Simulation summary

compound & system & functional & remark & E_seg vs. substitutional solute in bulk Ru (E_seg < 0: segregation favored) [eV] \\
\hline
Ge at the hcp Ru Σ7 (21-30)[0001] symmetric tilt GB & substituting for Ru 2.3 Å from the boundary plane, one solute atom per 0.61 nm² & r2SCAN & this method missed its lab check & -0.55 \\